First-principles data

We ran r²SCAN on MgPd$_{7}$As$_{2}$ (No. 139) and found that its free-carrier plasma frequency is 4.2 eV, its v$_{F}$,rms is 0.60 ×10⁶ m/s, its logarithmic average phonon frequency ω$_{log}$ is 12 meV, its Allen–Dynes root-mean-square phonon frequency ω$_{2}$ is 15 meV, its product λ⟨ω²⟩ of electron-phonon coupling strength and mean-square phonon energy is 52 meV² and its median phonon energy weighted by α²F(ω)/ω is 12 meV.
We ran r²SCAN on In$_{2}$BiTe (No. 166) and found that its free-carrier plasma frequency is 5.9 eV, its v$_{F}$,rms is 1.04 ×10⁶ m/s, its electronic density of states N(E$_{F}$) for both spin directions is 0.37 per eV per atom, its dimensionless electron–phonon coupling (EPC) strength λ is 0.67, its λ$_{tr}$ is 0.69 and its phonon energy at 50% of the integrated transport EPC strength λ$_{tr}$ is 8.8 meV.